Simulation summary

compound & space group & system & method & remark & result \\
\hline
TaB2 & P6/mmm & V migration by the interstitial mechanism & PBEsol on r²SCAN geometries & not checked against measurements & E$_m$ in the (001) plane 2.03 eV; migration barrier in all three dimensions 2.42 eV; dissolution energy of V at the rate-limiting saddle point (reference: bulk vanadium) 9.88 eV; energy cost of the true interstitial over the most stable form, where it replaces a host atom on its site 1.54 eV; direct interstitial hopping barrier (no intermediate substitutional configuration) 0.49 eV \\
monoclinic ZrO$_2$ & P2$_1$/c, no. 14 & gallium–gallium defect pair ($\mathrm{Ga_{Zr}}$–$\mathrm{Ga_{Zr}}$), charge state 0 & r2SCAN & such values missed their lab check, which had only other elements & initial-state Zr 3d core-level shift ΔE$_B$ with respect to the perfect crystal for the atom at 3.3 Å from the defect centre 0.40 eV; initial-state Zr 3d core-level shift ΔE$_B$ with respect to the perfect crystal for the atom at 4.4 Å from the defect centre -0.02 eV \\
zircon-type HfSiO$_4$ & - & cobalt at the hafnium position ($\mathrm{Co_{Hf}}$), spin magnetic moments of 4 and 3 μB in charge states -1 and -2, respectively & DD-r²SCAN + one-dimensional multiphonon theory with HSE06 coupling & a real capture probably passes through an excited state; from an extrapolated curve; other routes probably dominate; depends on where the coupling is taken; such values missed their lab check badly, and real capture can be far faster & hole capture cross section by direct multiphonon emission at 300 K for the defect in charge state -2 5.2e-22 cm² \\
Al$_2$O$_3$/GaN(0001) & - & Al atom (bonded to 5 O at 1.81 to 1.98 Å; 2.3 Å from the defect's centre; 2.2 Å into the amorphous Al2O3 from the interface at the Ga face (0001) of GaN) at an O vacancy (charge +2; 1.1 Å into the amorphous Al2O3 from the interface at the Ga face (0001) of GaN) in a stack & r²SCAN ΔSCF on HSE06 geometries & atoms' shifts narrowly missed their lab check; one small model of the interface; the glass has partly ordered; includes a wider rearrangement of the stack; the frozen core made Al's shifts 12% off in test molecules & Al 2p CLS vs. the same atom with the defect absent 0.53 eV \\
amorphous oxide of In and Zn in the atomic ratio 2:1 & - & nearest metal to an H on metal at an O vacancy holding two H (charge 0) & LAK ΔSCF on r²SCAN geometries & not checked against measurements; a learned potential made the glass; some sites include a lasting rearrangement of the glass & Zn 2p binding energy minus its mean value in the defect-free film (averaged over 4 Zn sites) 0.14 eV; Zn 2p BE shift vs. the defect-free film's Zn mean (lowest of 4 Zn sites) 0.05 eV; highest Zn 2p core-level shift among 4 Zn sites, relative to the mean Zn 2p binding energy of the defect-free film 0.28 eV; 1-standard-deviation spread of the Zn 2p XPS chemical shift over the 4 sites at which that atom is zinc 0.11 eV \\
amorphous HfO$_2$ surface at a coverage of 6.7 OH per nm² & - & Cl atom (in C2H6ClSi; bonded to Si; accepting an H bond from O) of reacted SiMe2Cl2 (split into C2H6ClSi (on O) and Cl (on Hf)), adsorbed at a surface density of 0.84 × 10¹⁴ per cm² & r²SCAN ΔSCF on r²SCAN+rVV10 geometries & its lab check passed, but had no case like this; one small patch, and a learned potential made the glass; other products may be lower & Cl 2p3/2 core-level binding energy (CLBE, from the surface's pre-adsorption vacuum level, aligned to one measured peak) 204.28 eV \\
4H-SiC & - & scandium–fluorine defect pair ($\mathrm{Sc_{Si}}$–$\mathrm{F_{C}}$), 4H, charge state +1, S = 1/2, hexagonal C and quasi-cubic Si sites, approximately Cs symmetry & DD-PBE0 on HSE06 geometries & - & total spin population on the C atoms 0.24 electrons; total spin population on the F atoms 0.11 electrons; total spin population on the Sc atoms 0.10 electrons; total spin population on the Si atoms 0.56 electrons \\
amorphous oxide of In and Ga in the atomic ratio 2:1 & - & O atom (neighbours Ga at 1.84 Å (which has 4 O), In at 2.12 Å (6 O), In at 2.15 Å (5 O); 3.04 Å from the defect) at interstitial H (charge -1; as H on metal; nearest metals In at 1.7 Å, In at 2.7 Å, In at 2.9 Å, In at 3.3 Å and In at 3.4 Å) & HSE06 on r²SCAN geometries & such values missed their lab check; a learned potential made the glass; usually not the lowest form at this charge; includes a lasting rearrangement of the glass & ¹⁷O QCC (C_Q) 5.19 MHz; asymmetry η$_Q$ of the quadrupole coupling tensor 0.41 \\
amorphous Ga-Zn oxide (Ga:Zn = 5:1) & - & O atom (bonded to 2 Ga and 1 Zn at 1.81 to 1.99 Å), defect-free, quenched sample 6 & LAK on r²SCAN geometries & such values missed their lab check; a learned potential made the glass; the sign means little, as η is near 1 & ¹⁷O QCC (C_Q) -4.49 MHz \\
elementary step *N$_2$O → *N$_2$ + *O on Ir(111) in the presence of 1.9 adsorbed MeCp per nm² & - & simulation cell of 1.61 nm² in the surface plane & rev-vdW-DF2 & this method missed its lab check on clean surfaces' barriers & reaction barrier measured from the adsorbed reactant 0.03 eV; activation barrier for the back reaction starting from separately adsorbed products 2.05 eV; apparent activation energy relative to the gas-phase reactant -0.82 eV \\
a shorted capacitor of wurtzite ZnO (0001) between O-ended IrO2(101) electrodes & - & 8 cation planes thick, rutile IrO2 strained to fit the film, abrupt single-domain model & r²SCAN+rVV10 & not checked against measurements; sensitive to spin; a band edge is near the Fermi level in r2SCAN+rVV10, so carriers may spill into the film & electric field across the film thickness (negative when opposing the polarisation) -4.2 MV/cm \\
ordered Hf$_{0.5}$Zr$_{0.5}$O$_2$ & Pc, no. 7 & hydrogen–lanthanum defect pair ($\mathrm{H_{i}}$–$\mathrm{La_{Hf}}$), polar orthorhombic phase, Hf and Zr in alternate (001) planes, charge -1, spin 1/2, about C1 symmetry, nucleus: O with 2 Zr at 2.11 to 2.30 Å and 2 Hf at 2.13 to 2.20 Å, 2.3 Å from the atom with the most spin & r²SCAN on HSE06 geometries & this charge is never the stable one & e²qQ/h for ¹⁷O -1.13 MHz; site spin magnetisation (Voronoi-cell integration) 0.031 electrons \\
AlAs & F-43m & recoiling As atom, bonded to 4 Al, 144-atom cell at 0 K, kicked along [0.75 0.4 1], 54° from pointing at a bonded neighbour, on a line that passes 1.4 Å from the As atom 3.8 Å ahead, one trajectory after a recoil of 17.2 eV & HSE06 on r²SCAN geometries & not checked against measurements & trajectory's peak potential energy above that of the defect-free crystal 14.24 eV \\
one Se atom on suspended monolayer hexagonal BN with a tetravacancy of one B and its three bonded neighbours & - & as landed & r²SCAN+rVV10 & bonds of the sheet break open & d$_⊥$ from the sheet midplane 1.38 Å; AIM atomic charge q(Se) -0.80 e; local magnetic moment of Se (PAW sphere) 0.00 μ_B; minimum Se(guest)–B(sheet) distance 1.96 Å; maximum displacement magnitude u$_{max}$ among sheet atoms 0.65 Å; total magnetization 0.00 μ_B \\
amorphous oxide of Ga and Zn in the atomic ratio 1:1 & - & O atom (neighbours Ga at 1.87 Å (which has 3 O), Ga at 1.88 Å (4 O), Zn at 1.90 Å (3 O); 2.89 Å from the defect) at an O vacancy holding one H (charge 0; as H on metal; the missing O was bonded to 2 Ga and 2 Zn; nearest metals Zn at 1.8 Å, Ga at 2.1 Å, Zn at 2.6 Å, Ga at 2.8 Å and Zn at 3.1 Å) & r2SCAN & a learned potential made the glass; it may ionize in a larger cell; this form is never the stable one in HSE06 & atomic s spin population ρ$_s$ in the PAW sphere 0.015 electrons; p-orbital spin population in the atom's PAW sphere 0.026 electrons \\
hydroxylated α-Al2O3(0001), with 15.3 bridging OH per nm² & - & band of the Mo-F stretch of F bonded to Mo (mixed with the Al-O stretch of OH bonded to two Al; one mode per cell) at the reacting site before the step O-H* + (O)2MoF4* → (O)3MoF3* + HF (earlier: MoF6 binds at O-H and loses F as HF, then the grafted group loses F as HF to another O-H), 1.4 nm² cell & r²SCAN+rVV10 & not checked against measurements; less sure, as it couples to atoms that were held & absolute IR intensity A per cell (E-field perpendicular to the surface) 0.3 km/mol \\